The (100) face of tetragonal YTaAl (P4/nmm) (10.1 Å thick film) was studied in r2SCAN, where its surface energy σ equals 1.71 J/m2. Within OFR2, the (001) face of monoclinic magnesium metavanadate (C2/c) (10.8 Å thick film) (remark: doubtful: it includes the strain energy of another functional's geometry) is found to have a surface energy σ of 0.91 J/m2. Within r2SCAN, the (110) face of tetragonal La2AsSe (P4/mmm) (6.1 Å thick film) is found to have a surface energy σ of 0.64 J/m2. Within HSE06, the (100) face of tetragonal RbClF (I4/mmm) (7.9 Å thick film) is found to have a surface energy σ of 0.30 J/m2.